First-principles data

compound  case  method  nearest-neighbor distance from the molecule's O to surface Mo [Å]  min. d(Mo···Mo) between adsorbate and surface [Å]  vertical position of the precursor's Mo atom relative to the topmost non-hydrogen atom of the unperturbed layer, positive above [Å]  total Bader charge of the adsorbed molecule [e]
bare molybdenum(110)  MoO2Cl2 adsorbed on a full inhibitor layer of N,N-dimethylaniline (bound by PhNMe2 → C8H10N* + ½ H2; 2.0 per nm²), less one molecule per cell,, surface cell area 1.54 nm²  r²SCAN+rVV10  2.11  2.61  -1.0  -1.95